Computed values

ZnSiN2 [R3m], (11-20) surface, 7.6 Å film / HSE06@PBE / electron affinity (EA) 4.01 eV
Ag1 Cu3 O2, film, in (0001) orientation,, about 12 Å thick (on the ordered crystal's own axes), with Se for the outermost O / DFT (LDA) / electron affinity (EA) 4.37 eV
layered alpha-lithium metaaluminate, (11-20)-oriented surface, 7.0 Å film / DFT-PBE / electron affinity (EA) 2.41 eV
B1 magnesia, (001)-oriented surface, 6.3 Å film / DFT-PBEsol / electron affinity (EA) 1.75 eV; vs experimental value: MgO (Fm-3m): electron affinity 1.2 eV
ordered MoSe0.5S1.5 [Cm, monoclinic], freestanding sheet, 1 layer / DFT (LDA) / electron affinity (EA) 4.09 eV
copper germanium selenide [Cc, monoclinic], (010)-oriented surface, 11.8 Å film / DFT-r2SCAN / electron affinity (EA) 4.72 eV
C1 S1 Sc2 [P3m1, trigonal], (11-20)-oriented surface, 5.6 Å film / DFT-HSE06 / electron affinity (EA) 2.07 eV
titanium(III) chloride, freestanding sheet / RPBE / electron affinity (EA) 5.08 eV